| Formula | Case | Functional | Result |
|---|---|---|---|
| one N2 molecule on free-standing graphene with a six-atom hole (one ring) whose 6 rim atoms are replaced by N | in its physisorption well on the way out | r2SCAN+rVV10 | largest shift in position of a sheet atom 0.01 angstrom; total magnetization 0.00 Bohr magnetons |
| one Ar atom on free-standing monolayer h-BN with a ten-atom hole (two fused rings) whose 8 rim atoms each carry one H | the relaxed defect's two sides differ, and one is called the upper, at the transition state for passing through | r2SCAN+rVV10 | largest shift in position of a sheet atom 1.24 angstrom; host-sheet strain energy E$_{strain}$ 0.18 eV; total magnetization 0.00 Bohr magnetons |